Computed values

r2SCAN+rVV10 run on hexagonal tantalum disilicide (10-10)/tetragonal Rb2CaH4(001) finished: shortest distance across the interface = 1.91 angstrom, interfacial dipole = 2.84 eV
r2SCAN+rVV10 with HSE06 band edges run on hexagonal InGaO3(0001)/hexagonal molybdenum diselenide (0001) finished: hole barrier from InGaO3 into MoSe2 = -2.57 eV, electron barrier from MoSe2 into InGaO3 = -0.673 eV
r2SCAN+rVV10 run on Pnma ZrPtGe(001) on P-3m1 SnSe2(0001) finished: shortest distance across the interface = 2.37 angstrom, interfacial dipole = -0.925 eV
HSE06 + SOC run on cadmium telluride/Zn0.1875Cd0.4375Mg0.375Te interface, coherently strained to (001)-oriented CdTe finished: electron barrier from CdTe into Zn0.1875Cd0.4375Mg0.375Te = 0.364 eV, hole barrier from CdTe into Zn0.1875Cd0.4375Mg0.375Te = 0.204 eV, calculated energy gap of CdTe = 1.27 eV, calculated energy gap of Zn0.1875Cd0.4375Mg0.375Te = 1.83 eV
r²SCAN run on AcCu2Al5 (Immm) finished: magnetization M = 0.0 μ_B/atom
r2SCAN+rVV10 run on R-3 ScCl3(0001) on P63/mmc MoSe2(0001) finished: separation work = 0.208 J/m², shortest distance across the interface = 3.59 angstrom, interfacial dipole = -0.0311 eV
r2SCAN+rVV10 run on orthorhombic Te2SO7(010)/orthorhombic OsAs2(101) finished: separation work = 0.254 J/m², shortest distance across the interface = 2.20 angstrom, interfacial dipole = -0.231 eV
r2SCAN+rVV10 run on cubic lithium sulfide (111)/trigonal hafnium disulfide (0001), coincidence cell 2 finished: separation work = 0.269 J/m², shortest distance across the interface = 2.68 angstrom, interfacial dipole = -0.444 eV
r2SCAN+rVV10 run on body-centered cubic molybdenum(100)/hexagonal ruthenium(0001) finished: separation work = 5.12 J/m², shortest distance across the interface = 2.49 angstrom, ΔΦ (Mo relative to Ru) = -1.26 eV
r2SCAN+rVV10 run on orthorhombic vanadium monoboride (010)/cubic calcium fluoride (110), coincidence cell 2 (remark: this method failed a lab check: work of separation) finished: separation work = 1.00 J/m²
r2SCAN+rVV10 run on Pm-3m SrTiO3(110) on P42/m PdS(101), fit 2 finished: separation work = 0.823 J/m², shortest distance across the interface = 2.02 angstrom, interfacial dipole = -0.768 eV
r2SCAN with HSE06 band edges run on a-ZrO2 covered by Ni3Pt (remark: a learned potential made the glass; doubtful) finished: p-type Schottky barrier = 3.35 eV
r2SCAN+rVV10 with HSE06 band edges run on cubic barium zirconate (110)/rhombohedral double perovskite Ba2BiSbO6(11-20) finished: hole barrier from BaZrO3 into Ba2BiSbO6 = -1.57 eV, electron barrier from Ba2BiSbO6 into BaZrO3 = 0.408 eV
r2SCAN+rVV10 with HSE06 band edges run on tetragonal thorium oxysulfide (001)/tetragonal barium titanate (100) finished: hole barrier from ThOS into BaTiO3 = -0.0755 eV, electron barrier from BaTiO3 into ThOS = -1.51 eV
r2SCAN+rVV10 run on rhodium(111)/hafnium oxide (100) (polar orthorhombic hafnia structure) interface (remark: this method failed a lab check: a work of adhesion's change between two substrates) finished: ideal work of separation (W_sep) = 1.62 J/m², work of adhesion (capped at twice the metal surface energy) = 1.62 J/m², Young contact angle θY = 113 °
r2SCAN+rVV10 run on R-3m NaHoS2(10-14) on C2/m Al2O3(100) finished: separation work = 0.369 J/m², shortest distance across the interface = 2.86 angstrom, interfacial dipole = 0.414 eV